DFT results

A gallium-on-nitrogen antisite defect (GaN) in α-gallium(III) nitride (charge -1, spin 1/2, about Cs symmetry, nucleus: Ga with 3 N at 1.93 to 1.96 Å and 1 Ga at 2.26 Å, 2.26 Å from the atom with the most spin) was studied in r²SCAN on HSE06 geometries, where its nuclear quadrupole coupling constant (NQCC) of gallium-69 equals -7.35 MHz and its ∫(ρ↑ − ρ↓) dV over the atom's Voronoi cell equals 0.154 electrons.